formula	space group	system	theory	result
tetragonal Ag2HfBr5I	I4mm	-	r²SCAN+rVV10	density 4.838 g/cm³; mean distance to the nearest neighbour 2.668 Å; lattice constant a 7.473 Å; lattice constant c 11.32 Å; mean distance from the Ag site to its 14 nearest neighbours 4.038 Å
hexagonal Fe6BSi2	P-62m	-1.5% biaxial strain in the (0001) plane	HSE06	density of states within about 0.2 eV of the Fermi level 0.291 states/eV per atom; spin polarisation near the Fermi level -28.90 %; largest spin moment on one atom 2.732 μB; energy relative to the unstrained cell 4.931 meV/atom; mean in-plane stress, positive in tension -4.889 GPa